Calculated properties

r²SCAN gives Sr2ZnSi in R3m, #160 a shear modulus of 18 GPa and a Young's modulus of 46 GPa. r²SCAN gives Ta2Re2Si in P-3m1, #164 a ρ of 14.56 g/cm^3, a cohesive energy (E_coh) of 7.15 eV per atom and an electronic DOS g(E_F) of 0.467 per eV per atom. r²SCAN gives Pb3O4 in P42/mbc a theoretical smallest direct gap of 1.61 eV. r²SCAN gives Bi3CoOs3O13 in Cm, #8 a total magnetic moment per atom of 0.09 μB per atom.